DFT results

When perovskite (CaTiO3)_8 containing 1 Ti-site Al and 1 O-site F (energetically preferred among sampled configurations, mechanically free, P1 structure) is calculated with r2SCAN+rVV10 (remark: not checked against measurements), the Δr_max(O) from the ideal site is 0.46 Å and the Δr_max(F) from the ideal site is 0.44 Å. When perovskite SrTiO3 with 1 In for Ti and 1 F for O in 4 formula units (lowest arrangement found, stress-free, space group P1) is calculated with r2SCAN+rVV10 (remark: not checked against measurements), the Δr_max(O) from the ideal site is 0.56 Å and the Δr_max(F) from the ideal site is 0.48 Å. When perovskite (CaTiO3)_8 containing 1 Ti-site Sc and 1 O-site F (energetically preferred among sampled configurations, mechanically free, P1 structure) is calculated with r2SCAN+rVV10 (remark: not checked against measurements), the Δr_max(O) from the ideal site is 0.58 Å and the Δr_max(F) from the ideal site is 0.58 Å. We ran r2SCAN+rVV10 on Hf-substituted perovskite SrTiO3 (5 Hf on Ti sites per 8 formula units) (single SQS, zero stress, space group P1) (remark: not checked against measurements) and found that its Δr_max(O) from the ideal site is 0.51 Å. We ran r2SCAN+rVV10 on Sr3Ti2O7:Pb (Ruddlesden-Popper structure, 1 Pb in place of Sr per 2 f.u.) (P1, fully optimized at zero pressure) (remark: not checked against measurements) and found that its Δr_max(O) from the ideal site is 0.18 Å. When Ca-substituted perovskite BaTiO3 (6 Ca on Ba sites per 8 formula units) (one special quasirandom structure, stress-free, space group P42mc) is calculated with r2SCAN+rVV10 (remark: not checked against measurements), the Δr_max(O) from the ideal site is 0.40 Å. We ran r2SCAN+rVV10 on Sn-substituted perovskite CaTiO3 (7 Sn on Ti sites per 8 formula units) (one special quasirandom structure, stress-free, space group P-1) (remark: not checked against measurements) and found that its Δr_max(O) from the ideal site is 0.64 Å. When Ba-substituted perovskite SrTiO3 (1 Ba on Sr sites per 4 formula units) ((111) film biaxially strained by 0%, Pm structure) is calculated with r2SCAN+rVV10 (remark: not checked against measurements; for one orientation of the dopants), the Δr_max(O) from the ideal site is 0.04 Å. We ran r2SCAN+rVV10 on Ca-substituted perovskite SrTiO3 (2 Ca on Sr sites per 8 formula units) (one quasi-random cell, stress-free, space group Pmm2) (remark: not checked against measurements) and found that its Δr_max(O) from the ideal site is 0.32 Å. When perovskite SrTiO3 with 1 Hf for Ti in 4 formula units ((001) film at +1% biaxial strain, space group P1) is calculated with r2SCAN+rVV10 (remark: not checked against measurements; for one orientation of the dopants), the Δr_max(O) from the ideal site is 0.30 Å. When Sc/P co-substituted anatase TiO2 with 1 Sc and 1 P on the Ti sublattice per 8 f.u. (energetically most favorable arrangement found, stress-free monoclinic cell (Cm)) is calculated with r2SCAN+rVV10 (remark: not checked against measurements), the Δr_max(O) from the ideal site is 0.66 Å. We ran r2SCAN+rVV10 on perovskite SrTiO3 with 1 Hf for Ti in 4 formula units ((111) film clamped to the lattice of SrRuO3, space group P1) (remark: not checked against measurements; for one orientation of the dopants) and found that its Δr_max(O) from the ideal site is 0.38 Å.